DFT results

formula	space group	case	functional	result
Sc5Ge2Te2	Cmce	(100) surface	RPBE	DFT-RPBE adsorption energy E_ads of O -2.55 eV
(10-10)-oriented Ta3GaC2 surface	P63/mmc, no. 194	-	RPBE	DFT-RPBE adsorption energy E_ads of O -1.311 eV
(1 1 2)-oriented HoZrPt6 surface	P4/mmm, no. 123	-	RPBE	DFT-RPBE adsorption energy E_ads of O 0.10 eV; OH adsorption energy using the revised PBE functional of Hammer, Hansen and Nørskov -0.59 eV; RPBE adsorption energy difference ΔE_O − ΔE_OH 0.69 eV
(1 1 0)-oriented Gd3Ni6Sn2 surface	Im-3m, no. 229	-	RPBE	DFT-RPBE adsorption energy E_ads of O -2.489 eV
(1 0 0)-oriented Hf2Ti3Si4 surface	P21/c, no. 14	-	RPBE	DFT-RPBE adsorption energy E_ads of O -1.621 eV
(10-12)-oriented Y2Pt3Cu surface	P63/mmc, no. 194	-	RPBE	DFT-RPBE adsorption energy E_ads of O -1.90 eV; CO adsorption energy using the revised PBE functional of Hammer, Hansen and Nørskov -1.36 eV; RPBE adsorption energy difference ΔE_O − ΔE_CO -0.547 eV
(10-17)-oriented Ti2Ta2C3 surface	R-3m, no. 166	slab: large	RPBE	DFT-RPBE adsorption energy E_ads of O -2.673 eV
(1 0 1)-oriented CePd2Sn3 surface	Pbcm, no. 57	-	RPBE	DFT-RPBE adsorption energy E_ads of O -0.79 eV; CO adsorption energy using the revised PBE functional of Hammer, Hansen and Nørskov -0.96 eV; RPBE adsorption energy difference ΔE_O − ΔE_CO 0.163 eV
(1 0 0)-oriented Sr4Os6O19 surface	I23, no. 197	-	RPBE	DFT-RPBE adsorption energy E_ads of O 0.40 eV; DFT-RPBE adsorption energy E_ads of Cl -1.12 eV; RPBE adsorption energy difference E_ads(O) − E_ads(Cl) 1.51 eV
Fe4Co5	I4/mmm	(110) surface	RPBE	DFT-RPBE adsorption energy E_ads of O -0.357 eV
(10-10)-oriented Mn3Si surface	P63/mmc, no. 194	-	RPBE	DFT-RPBE adsorption energy E_ads of O -0.93 eV; DFT-RPBE adsorption energy E_ads of N -1.08 eV; RPBE adsorption energy difference E_ads(N) − E_ads(O) -0.143 eV
(1 1 1)-oriented Li2FeGaO4 surface	P2/m, no. 10	-	RPBE	DFT-RPBE adsorption energy E_ads of O 2.03 eV